Al2O3 (Pbcn), (010) surface, 9.6 Å film
functional: DFT-HSE06
computed direct gap Eg,dir: 4.200 eV
lab value: bulk Al2O3 (α, R-3c): band gap = 8.8 eV (direct)